First-principles data

1. In6GaBi (space group P4/mmm), Hg substituting for In (next to 4 Ga and 8 In), 1 in 24: DFT (PBEsol) (remark: doubtful) ΔE_sub -0.18 eV
2. Ba2Au (space group P-3m1), Ni substituting for Au, 1 in 9: hybrid DFT (HSE06) ΔE_sub 1.63 eV
3. SnPSe3 (space group P21/c), S substituting for Se (site 2 of 3), 1 in 24: DFT (r2SCAN) ΔE_sub -0.21 eV
4. RhPt3Al4 (space group R3), Ir substituting for Pt, 1 in 12: DFT (r2SCAN) ΔE_sub 0.55 eV
5. trigonal Ta-W-Mo-Co compound Ta2WMoCo8 (space group P3m1, #156), point defect Nb(Ta) (next to 12 Co, 3 Ta and 1 W), 1-in-6 replacement: DFT (r2SCAN) ΔE_sub 0.09 eV
6. Be2Sn2P3As (space group C2), Ga substituting for Sn, 1 in 8: PET-MAD-S 1.6 (machine-learned potential) ΔE_sub -0.48 eV
7. paramontroseite vanadium dioxide, point defect Cr(V), 1-in-8 replacement: DFT (PBEsol) ΔE_sub 1.15 eV
8. rhombohedral strontium indium tin oxide (SrIn2SnO6) (space group R3, #146), point defect Sb(Sn), 1-in-4 replacement: SevenNet-0 (machine-learned potential) ΔE_sub 0.66 eV
9. KTlTe2 (space group I4/mcm), Sn substituting for Tl, 1 in 8: DFT (PBEsol) (remark: doubtful: it includes the strain energy of another functional's geometry) ΔE_sub -0.44 eV
10. cubic ordered Mg0.25Hg0.75Se (space group P-43m, #215), point defect Bi(Se), 1-in-16 replacement: PET-MAD-S 1.6 (machine-learned potential) ΔE_sub 1.85 eV
11. tetragonal silver copper tin sulfide (Ag2CuSnS4) (space group I-4, #82), point defect Bi(Sn), 1-in-4 replacement: PET-MAD-S 1.6 (machine-learned potential) ΔE_sub 1.20 eV
12. Hf4PdCu (space group Cmmm), Fe substituting for Cu, 1 in 6: PET-OMat-S (machine-learned potential) ΔE_sub 0.16 eV